First-principles data

| Formula | Space group | Theory | Remark | Magnetic moment per atom [μB per atom] |
|---|---|---|---|---|
| tetragonal YBiV₂O₈ | I4̄m2 | r2SCAN | - | 0.0 |
| tetragonal IrHgIn₂ | P4₂/mnm | r2SCAN+rVV10 | - | 0.0 |
| rhombohedral Pt₃Bi₄ | R3̄m | r2SCAN+D4 | - | 0.0 |
| tetragonal Hf₂TiGeO₈ | I4̄ | r2SCAN+rVV10 | - | 0.0 |
| costibite (CoSbS) | - | r2SCAN | - | 0.0 |
| trigonal PrNdF₆ | P321 | r2SCAN | 4f moments left out | 0.0 |
| monoclinic Ge₂₉Se₂₇ | Cm | r2SCAN+D4 | - | 0.0 |
| marcasite NiN₂ | - | r2SCAN | the magnetic order is undecided | 0.1 |
| orthorhombic Ir₂InGa₂ | Pcca | r2SCAN | - | 0.0 |
| trigonal PuS₂ | P3̄m1 | r2SCAN+rVV10 | - | 0.0 |
| monoclinic La₄CuGaAs₂F₂ | C2/m | r2SCAN | - | 0.0 |
| B5Se2S3 | R-3m | r2SCAN+rVV10 | - | 0.0 |
| pyrochlore Gd₂Ti₂O₇ | - | r2SCAN | - | 0.0 |
| monoclinic GaAl₄P₅ | P2₁ | r2SCAN | - | 0.0 |
| tetragonal Ti₂PdPb | P4/nmm | r2SCAN | the magnetic order is undecided | 0.0 |
| Ag2NiO2 | R-3m | r2SCAN+U | - | 0.0 |